First-principles data

Q: What does HSE06 hybrid DFT give for half-Heusler RhHfAs (space group F4̄3m, cubic)?
A: The calculated band gap is 1.0 eV.

Task: estimate the r²SCAN+D4 result for Bi20Se3 (space group P-3m1).
Answer: density 9.11 g/cm³, energy above competing phases 16 meV/atom and states at Fermi level 0.13 per eV per atom

Task: estimate the r²SCAN+rVV10 result for TaVO2F6 (space group Amm2).
Answer: density 5.10 g/cm³, energy above competing phases 6 meV/atom and cohesive energy 5.56 eV/atom

Task: estimate the r2SCAN meta-GGA result for monoclinic Sn₆Cu₃Ir₈Zr₇Sc₃Li₄Sb₄ (space group P2, monoclinic).
Answer: magnetic moment 0.0 μB per atom